DFT results

Crystal	Symmetry	Functional	Volume per atom [Å^3/atom]
CsCaI3	R-3c	HSE06 hybrid DFT	47.0
DyNiIn$_{2}$	Cmcm	SevenNet-l3i5 (machine-learned potential)	21.0
Ru$_{6}$GaGe	P-6m2	r2SCAN meta-GGA	13.7
Sc$_{2}$Cu$_{2}$Sn	P4/mbm	DFT (PBEsol)	17.4